Q: What does r2SCAN give for FeNaO6Sc2 (R-3, no. 148)?
A: The largest spin moment on one atom is 2.572 μB.

Task: estimate the PBE result for Ge3N8Zr3 (Imm2, no. 44) (+2% strain applied along the [001] axis) (remark: doubtful).
Answer: hole mass (harmonic mean over directions) 2.339 m_e

Q: What does PBEsol give for a freestanding sheet of ordered W0.5Mo0.5Se2 (uniaxial strain of +2.4% parallel to the shortest primitive vector)?
A: The ionization potential is 5.29 eV.

Task: estimate the MACE-MPA-0+D3(BJ) (machine-learned potential) result for MgCd2BeTe4 (Cm) (remark: without LO-TO splitting).
Answer: top optical phonon 456 cm⁻¹